Q: What does r2SCAN+U shifted to the HSE06 gap give for CeEu2TaO6 [P2_1/c, no. 14]?
A: The refractive index (589 nm, nearly ⊥ bc plane) is 2.58, the refractive index at 589 nm at 10° to the c axis is 2.67 and the refractive index nb at 589 nm is 2.69.

Task: estimate the r2SCAN shifted to the HSE06 gap + SOC result for Tl2AsCl5 [I4mm].
Answer: n⊥c (λ = 589 nm) 2.26 and nc(589 nm) 2.08

Task: estimate the r2SCAN shifted to the HSE06 gap result for BaRh(BO3)2 [R-3, no. 148].
Answer: n⊥c (λ = 589 nm) 2.40 and nc(589 nm) 1.79

Task: estimate the r2SCAN shifted to the HSE06 gap result for K2NaPbF8 [P2/m, no. 10].
Answer: refractive index (589 nm, nearly ⊥ bc plane) 1.43, refractive index nb at 589 nm 1.46 and refractive index at 589 nm at 3° to the c axis 1.58

Task: estimate the r2SCAN shifted to the HSE06 gap + SOC result for Rb3BiCl6 [P2_1/c, no. 14].
Answer: nc(589 nm) 1.81, RI (589 nm, ⊥ bc plane) 1.81 and refractive index nb at 589 nm 1.82

Task: estimate the r2SCAN shifted to the HSE06 gap + SOC result for Ra3PoSe2 [P-3m1, no. 164].
Answer: n⊥c (λ = 589 nm) 2.67 and nc(589 nm) 2.65

Task: estimate the r2SCAN+U shifted to the HSE06 gap result for Ca2CrZrO6 [P2_1/c, no. 14].
Answer: refractive index nb at 589 nm 2.28, n (λ = 589 nm, E at 8° to a) 2.36 and refractive index at 589 nm approximately along c* 2.48

Q: What does r2SCAN shifted to the HSE06 gap give for K3TeO3F3 [R3, no. 146]?
A: The n⊥c (λ = 589 nm) is 1.57 and the nc(589 nm) is 1.55.

Task: estimate the r2SCAN shifted to the HSE06 gap result for Ga6Cr4Se15 [Cm, no. 8].
Answer: refractive index at 589 nm normal to the ab plane 3.08, refractive index n along [100] at λ = 589 nm 3.34 and refractive index nb at 589 nm 3.44

Task: estimate the r2SCAN shifted to the HSE06 gap + SOC result for BaPb2Br6 [P-31m, no. 162].
Answer: n⊥c (λ = 589 nm) 2.14 and nc(589 nm) 2.11

Q: What does r2SCAN+rVV10 shifted to the HSE06 gap give for K2ThBr4Cl2 [C2/m]?
A: The n (λ = 589 nm, E at 24° to a) is 1.76, the refractive index nb at 589 nm is 1.80 and the refractive index at 589 nm at 12° to the c axis is 1.80.

Q: What does r2SCAN+rVV10 shifted to the HSE06 gap give for C12H12ClNO2S3 [P-1, no. 2]?
A: The n (λ = 589 nm, E at 42° to a) is 1.59, the n (λ = 589 nm, E at 49° to a) is 2.02 and the refractive index at 589 nm at 43° to the c axis is 2.67.

Q: What does r2SCAN+rVV10 shifted to the HSE06 gap give for CsYZnTe3 [Cmcm, no. 63]?
A: The refractive index n along [100] at λ = 589 nm is 2.91, the refractive index nb at 589 nm is 2.61 and the nc(589 nm) is 2.86.

Q: What does r2SCAN+rVV10 shifted to the HSE06 gap give for C2H8NBr [P21/m]?
A: The refractive index at 589 nm at 44° to the c axis is 1.64, the n (λ = 589 nm, E at 46° to a) is 1.67 and the refractive index nb at 589 nm is 1.70.

Task: estimate the r2SCAN shifted to the HSE06 gap result for SrGeRuO5 [C2/c, no. 15].
Answer: RI (589 nm, ⊥ bc plane) 2.11, refractive index nb at 589 nm 2.16 and nc(589 nm) 3.51

Q: What does r2SCAN+rVV10 shifted to the HSE06 gap give for PuSe2IBr [P-1, no. 2]?
A: The n (λ = 589 nm, E at 28° to a) is 2.10, the n(589 nm) at 62° from the b axis is 2.33 and the refractive index at 589 nm at 48° to the c axis is 2.69.